Computed values

Formula & Symmetry & Functional & Remark & Alloy formation enthalpy from the P4122 parent compounds Ag$_3$SbO$_4$ and Na$_3$SbO$_4$ [meV/atom] \\
\hline
NaAg$_{11}$Sb$_4$O$_{16}$ & P2, monoclinic & SCAN & doubtful: it includes the strain energy of another functional's geometry & 0.270 \\